First-principles data

GGA-PBEsol predicts that cubic CuZn in Pm-3m (in shear on (110) along [1-11], other stresses relaxed) (remark: not checked against measurements; so low a stress is rough, and there may be a later peak) has an engineering shear strain γ at the ideal shear strength of 4.9 %. RPBE predicts that tetragonal ruthenium dioxide in P42/mnm (rutile-type structure, in shear on (001) along [010], other stresses relaxed) (remark: not checked against measurements) has an engineering shear strain γ at the ideal shear strength of 36 %. GGA-PBEsol gives cubic boron arsenide in F-43m (in shear on (001) along [110], other stresses relaxed) (remark: not checked against measurements) an engineering shear strain γ at the ideal shear strength of 28 %. GGA-PBEsol gives cubic niobium in Im-3m (in shear on (110) along [1-10], other stresses relaxed) (remark: not checked against measurements; in r2SCAN an instability sets in before the peak) an engineering shear strain γ at the ideal shear strength of 20 %.